PBEsol run on cubic ZrSi2N4 (Fd-3m, cubic) finished: ε(0) = 18
PBEsol run on vacancy-ordered double perovskite cesium hexachloroplatinate finished: ε(0) = 6